| compound | symmetry | case | functional | remark | binding energy of the solute–vacancy pair (positive values mean binding) [eV] |
|---|---|---|---|---|---|
| WC | P-6m2 | Y migration by the vacancy mechanism, on W's site, paired with a vacancy of W | PBEsol on r2SCAN geometries | not checked against measurements; may not be converged with the cell's size | 1.49 |
| HfN (hafnium mononitride) | Fm-3m | indium diffusion via vacancies, Hf-site substitutional–vacancy pair, vacancy also on the Hf site | RPBE on r2SCAN geometries | not checked against measurements | 0.14 |
| HfB$_{2}$ (hafnium diboride) | P6/mmm | titanium diffusion via vacancies, Hf-site substitutional–vacancy pair, vacancy also on the Hf site | optB86b-vdW on r2SCAN geometries | not checked against measurements; may not be converged with the cell's size | 0.01 |
| Ta$_{2}$C (tantalum hemicarbide) | P-3m1 | indium diffusion via vacancies, Ta-site substitutional–vacancy pair, vacancy also on the Ta site | optB86b-vdW on r2SCAN geometries | not checked against measurements | 1.05 |
| IrAl | Pm-3m | Cd migration by the vacancy mechanism, on Al's site, paired with a vacancy of Al | optB86b-vdW on r2SCAN geometries | not checked against measurements | -0.09 |
| Ti$_{3}$SiC$_{2}$ (titanium silicocarbide) | P6$_{3}$/mmc | iridium diffusion via vacancies, Si-site substitutional–vacancy pair, vacancy also on the Si site | RPBE on r2SCAN geometries | not checked against measurements; the host rearranges differently round the pair and the lone vacancy | 0.04 |
| RuTi | Pm-3m | Cd migration by the vacancy mechanism, on Ti's site, paired with a vacancy of Ti | RPBE on r2SCAN geometries | not checked against measurements; may not be converged with the cell's size | -0.26 |
| OsAl | Pm-3m | iron diffusion via vacancies, Al-site substitutional–vacancy pair, vacancy also on the Al site | PBEsol on r2SCAN geometries | not checked against measurements; in the lowest pair an atom of Os has filled the Al vacancy and left its own site empty | 0.01 |
| PtAl$_{2}$ (platinum dialuminide) | Fm-3m | bismuth diffusion via vacancies, Al-site substitutional–vacancy pair, vacancy also on the Al site | RPBE on r2SCAN geometries | not checked against measurements | 0.47 |
| Mo3Si | Pm-3n | Ti migration by the vacancy mechanism, on Mo's site, paired with a vacancy of Mo | RPBE on r2SCAN geometries | not checked against measurements | -0.03 |
| VN (vanadium mononitride) | P-6m2 | germanium diffusion via vacancies, replacing vanadium, with a vanadium-site vacancy as its partner | PBEsol on r2SCAN geometries | not checked against measurements; a structure wasn't relaxed in its final electronic state | 0.37 |
| ZrC (zirconium monocarbide) | Fm-3m | palladium diffusion via vacancies, Zr-site substitutional–vacancy pair, vacancy also on the Zr site | PBEsol on r2SCAN geometries | not checked against measurements | 3.22 |